Simulation summary

compound; symmetry; theory; formation energy [eV per atom]
ordered Sn0.3Si0.7; Cm; r2SCAN meta-GGA; 0.12